DFT results

crystal & space group & system & theory & adsorption energy of N by RPBE [eV] \\
\hline
Ti3Zn2N & #213 & (2 2 1) surface & RPBE & -2.69 \\
Sc5SiTe5 & C2/m & (010) surface & RPBE & -0.54 \\